DFT results

Pd2NiSe4 (Imma), neutral Ni vacancy, 28-atom cell; GGA-PBEsol; near-Fermi-level density of states (DOS, window half-width ≈ 0.4 eV) 0.557 states/eV per atom
Co3Pt2Al, (110)-cut slab, about 8 Å thick ({110} on the underlying tetragonal axes), with Mn for the outermost Al; GGA-PBEsol (remark: doubtful); near-Fermi-level density of states (DOS, window half-width ≈ 0.2 eV) 1.306 states/eV per atom
(110)-oriented Zr5Se4 surface (I4/m), 21.9 Å film; r²SCAN+SOC; near-Fermi-level density of states (DOS, window half-width ≈ 0.2 eV) 0.553 states/eV per atom
MgSbSe2I (C2/m), (010) surface, 6.1 Å film; HISS+SOC; conduction band minimum below the vacuum level 4.46 eV
Ti4CrWGa4 (P4/m); MACE-MPA-0 (machine-learned potential); G_VRH 76.32 GPa; Hill-averaged Young's modulus 193.2 GPa; max. Γ phonon freq. (computed cell) 276.3 1/cm; excess enthalpy over a mechanical mixture of P4/mbm Ti2CrGa2 and P4/mbm Ti2WGa2 -31.90 meV per atom; ν (Hill average) 0.266; longitudinal acoustic velocity (polycrystalline average) 5.685 km s⁻¹
(001)-oriented Rh2Ni3 surface (Immm), 19.2 Å film; HSE12s (remark: doubtful: it includes the strain energy of another functional's geometry); surface energy 0.61 J/m²
PdAgSn2, (11-20)-cut slab, about 10 Å thick, with Bi for the outermost Sn; HSE06; near-Fermi-level density of states (DOS, window half-width ≈ 0.2 eV) 0.324 states/eV per atom
Ca2RhAu3Ga4 (P-4m2), neutral Rh antisite on the Au site (5-fold site), 30-atom cell; BEEF-vdW; near-Fermi-level density of states (DOS, window half-width ≈ 0.4 eV) 0.453 states/eV per atom
VCr4Al (F-43m), W replacing Cr, 1 in 16; BEEF-vdW; near-Fermi-level density of states (DOS, window half-width ≈ 0.4 eV) 0.673 states/eV per atom
(10-10)-oriented SrIn5 surface (P6/mmm), 17.9 Å film; HSEsol; work function Φ 4.09 eV
thortveitite-type Sc2Si2O7, H replacing O (site 3 of 3), 1 in 21; mBEEF; cell spin magnetic moment 1 Bohr magnetons; largest single-site spin moment (m_max) 0.413 Bohr magnetons
BaOsCoO6 (P312), neutral H interstitial defect, 27-atom cell; r²SCAN-L; cell spin magnetic moment 4 Bohr magnetons; largest single-site spin moment (m_max) 1.148 Bohr magnetons
(100)-oriented Fe8Co2Si surface (C2/m), 13.7 Å film; HSE06 (remark: doubtful: it includes the strain energy of another functional's geometry); surface energy 2.40 J/m²
SrTaIr2Al (I-4m2), (100) surface, 6.3 Å film; PET-OMat-S (machine-learned potential); surface energy 1.44 J/m²
TiGeO4 (I-4m2), (100) surface, 7.4 Å film; GGA-PBEsol; conduction band minimum below the vacuum level 4.25 eV
ZrTe2 (P6_3mc), 2D sheet, 2 layers; rev-vdW-DF2; near-Fermi-level density of states (DOS, window half-width ≈ 0.2 eV) 0.337 states/eV per atom
ordered Hf0.25Zr0.75Se0.25Te1.75 (Pm), neutral missing Te atom (site 2 of 7), 24-atom cell; rVV10; near-Fermi-level density of states (DOS, window half-width ≈ 0.4 eV) 0.521 states/eV per atom
CaRhAl5 (P4/mmm); r²SCAN; cell length a 4.293 angstrom; c lattice constant 6.879 angstrom
CaCu3Ir4O12 (Im-3), Ga substituting for Cu, 1 in 6; r²SCAN; near-Fermi-level density of states (DOS, window half-width ≈ 0.4 eV) 0.528 states/eV per atom
(101)-oriented Cr2CoB2 surface (P4/mbm), 5.2 Å film; GGA-PBEsol (remark: doubtful); near-Fermi-level density of states (DOS, window half-width ≈ 0.2 eV) 1.096 states/eV per atom; electron spin polarization in an energy window around E_F 8.52 %; largest single-site spin moment (m_max) 2.054 Bohr magnetons
(11-20)-oriented LaRh2CoGa4 surface (R-3m), 6.2 Å film; r²SCAN; work function Φ 4.09 eV
MgRh2Si (P4/mmm), neutral missing Mg atom, 32-atom cell; OFR2; near-Fermi-level density of states (DOS, window half-width ≈ 0.4 eV) 0.319 states/eV per atom
Zr2Sb (I4/mmm); GGA-PBEsol; near-Fermi-level density of states (DOS, window half-width ≈ 0.4 eV) 0.681 states/eV per atom
ScAl2B3N6 (Cm), neutral B self-interstitial, 36-atom cell; r²SCAN; displacement d_max of the most displaced host atom 1.391 angstrom